1. Sn3FeCa (I4mm, no. 107): AM05 density of states within about 0.4 eV of the Fermi level 0.711 states/eV per atom, spin polarisation near the Fermi level -37.19 %, largest spin moment on one atom 1.442 μB
2. CuAuPt2 (P63/mmc, no. 194), zinc at the copper position (Zn_Cu), 25% Zn-doped: HISS density of states within about 0.4 eV of the Fermi level 0.322 states/eV per atom